Simulation summary

When cleavage through a sheet of Pd on Co sites in the (0001) plane of Co (space group P63/mmc) (4.78 Pd per nm² or 1 per 4 primitive cells of the plane, neutral cell, cut between atomic planes 1.98 Å apart) is calculated with RPBE on rescaled PBEsol geometries (remark: not checked against measurements), the change in unrelaxed cleavage energy per Pd atom with respect to the pristine crystal is -0.49 eV, the ideal cleavage strength (rigid separation, estimated at the opening where the PBEsol stress peaks) is 26.9 GPa and the relative change in cohesive strength vs. the pure crystal (estimated at the separation where the PBEsol traction peaks) is -7.1 %.